## Zr3TiN4 [Cmmm, no. 65], neutral hydrogen interstitial defect, 32-atom cell
HSE06 results
average DOS within approximately ±0.4 eV of the Fermi level: 0.293 states/eV per atom

## SrCu3O4 [P4/mmm, no. 123], neutral copper vacancy (site 1 of 2), 32-atom cell
r²SCAN results
average DOS within approximately ±0.4 eV of the Fermi level: 0.285 states/eV per atom
spin polarisation near the Fermi level: 9.93 %
maximum atom-resolved spin moment: 0.482 Bohr magnetons

## NbCoGe [Pnma]
vdW-DF3-opt2 results
average DOS within approximately ±0.4 eV of the Fermi level: 0.613 states/eV per atom

## Au4Ag3Al [P4/mmm, no. 123]
PBEsol results
average DOS within approximately ±0.4 eV of the Fermi level: 0.268 states/eV per atom